Computed values

| Formula | Space group | System | Method | Remark | Result |
|---|---|---|---|---|---|
| isolated In atom dissolved in bond-switching-generated amorphous SiO₂ of standard density | - | charge 0, mean over cells' lowest sites | DFT (r2SCAN) | this method missed its lab check; the glass is a bond-switching model | minimum interatomic distance to In 3.02 Å |
| Rh | Fm-3m | In_Rh at the 60° 1/2⟨110⟩ dislocation, Burgers vector 1/2⟨110⟩, line along ⟨110⟩, glide plane (111), one defect per 8.0 Å of line | DFT-PBEsol | - | d_NN(In) in the bulk 2.7 Å; Löwdin atomic charge on In (bulk) -0.64 e |
| ZnO | P6₃mc | In_Zn at an (a+c)-type threading mixed dislocation, Burgers vector 1/3⟨11-23⟩, line along [0001], glide plane (1-100), lowest core structure found, one defect per 10.4 Å of line | DFT (r2SCAN) | - | shortest interatomic distance to In at the core in charge state +1 2.09 Å; Löwdin Q(In), core site, charge state +1 0.96 e; distance from the dislocation core center to the most stable site, q = +1 1.0 Å; excess Voronoi cell volume in the defect-free core at its preferred segregation site (charge state +1) -8.4 % |
| In_i in amorphous Si₄O₅N₂ | - | charge +1, mean over cells' lowest sites | DFT (r2SCAN) | this method missed its lab check; a learned potential made the glass | minimum interatomic distance to In 2.51 Å |
| extra In atom in amorphous SiOₓ with x = 1.5 | - | charge +3, mean over cells' lowest sites | DFT (r2SCAN) | this method missed its lab check; the glass is a bond-switching model; charge or spin leaves the guest in some cells | minimum interatomic distance to In 2.56 Å |
| Si | Fd-3m | In replacing Si at a full screw dislocation, Burgers vector 1/2⟨110⟩, line along ⟨110⟩, core structure: glide set, reconstructed with a double period, one defect per 15.4 Å of line | DFT (r2SCAN) | - | d_min(In–X) in bulk, X = any neighboring atom, charge state -1 2.51 Å; Löwdin partial charge of In in the bulk for the -1 charge state -0.07 e |
| additional indium atom in an amorphous SiBCN matrix containing 8% hydrogen | - | charge +1, mean over cells' lowest sites | DFT (r2SCAN) | this method missed its lab check; the glass is a bond-switching model; the guest binds to a flaw of the glass in some cells | minimum interatomic distance to In 2.42 Å |
| SiC | P63mc | In on Si's site at the C core of the basal 30° Shockley partial, 4H polytype, Burgers vector 1/3⟨1-100⟩, line along ⟨11-20⟩, glide plane (0001), core structure: glide set, with its core atoms paired along the line, one defect per 12.3 Å of line | DFT (r2SCAN) | - | shortest interatomic distance to In at the core in charge state -1 2.15 Å; Löwdin Q(In), core site, charge state -1 0.64 e; distance from the dislocation core center to the most stable site, q = -1 1.5 Å; excess Voronoi cell volume in the defect-free core at its preferred segregation site (charge state -1) 11.6 % |
| interstitial In solute atom in hydrogenated amorphous silicon carbonitride SiCN:H (39% H) | - | charge +2, mean over cells' lowest sites | DFT (r2SCAN) | this method missed its lab check; the glass is a bond-switching model; charge or spin leaves the guest in some cells | minimum interatomic distance to In 2.38 Å |
| In_i in amorphous Si₂N₂O | - | charge +3, mean over cells' lowest sites | DFT (r2SCAN) | this method missed its lab check; a learned potential made the glass; the guest binds to a flaw of the glass in some cells | minimum interatomic distance to In 2.08 Å |
| Mo | Im-3m | In on Mo's site at the ⟨100⟩ edge dislocation, Burgers vector ⟨100⟩, line along ⟨011⟩, glide plane (011), one defect per 8.9 Å of line | DFT-PBEsol | - | d_NN(In) in the bulk 2.78 Å; Löwdin atomic charge on In (bulk) -0.79 e |
| additional indium atom in an amorphous SiOCN matrix containing 11% hydrogen | - | charge +3, mean over cells' lowest sites | DFT (r2SCAN) | this method missed its lab check; the glass is a bond-switching model | minimum interatomic distance to In 2.08 Å |